Computed values

Formula; Case; Theory; Remark; Electron affinity (polarization's positive face) [eV]; Electron affinity (polarization's negative face) [eV]
isolated slab with 4 metal-atom layers built from bulk ferroelectric Pca21 Hf0.5Zr0.5O2 in the (100) orientation; polar c axis, alternating Hf and Zr planes, relaxed in-plane lattice parameters, as-cut areas used, clean surfaces labeled by the as-cut polarization; one-shot HSE06 on r2SCAN+rVV10 orbitals and geometries; "not checked against measurements; the film left that phase as it relaxed, and what it became depends on the search; the k-mesh can miss a band edge"; 3.02; 3.02